Nb3SBr7 in P3m1 / DFT-HSE06 / theoretical band gap: 1.60 eV
VCdTl2F6 in No. 225 / r2SCAN+U / energy above hull: 30 meV/atom / density: 7.18 g/cm³ / formation energy with spin-orbit coupling: -2.397 eV/atom
Sn2Co2Sc in No. 59 / DFT-r2SCAN / states at the Fermi level: 0.54 per eV per atom
Au2CoZr6 in No. 189 / DFT-r2SCAN / interband ε2 (3 eV): 15 / interband ε2 (5 eV): 8.2
ZrSc2Rb2Te6 in No. 12 / r2SCAN shifted to the HSE06 gap+SOC / refractive index at long wavelengths: 2.87 / electronic permittivity: 8.26 / refractive index at 589 nm: 3.28 / birefringence at long wavelengths: 0.526 / birefringence at 589 nm: 0.558 / onset of direct absorption at 1 per μm: 1.22 eV
MnSrO3 in No. 186 / r2SCAN+U / electron mass (in the ab plane): 5.3 m_e / electron mass (along c): 2.2 m_e
PuSb4O12 in No. 204 / r2SCAN+U / field gradient's asymmetry (O): 0.49 / quadrupole coupling size (O): 7.33 MHz / highest NQR line (O): 2.11 MHz
PdYAs in No. 189 / DFT-r2SCAN / permittivity at 633 nm (ε1): 11 / permittivity at 633 nm (ε2): 17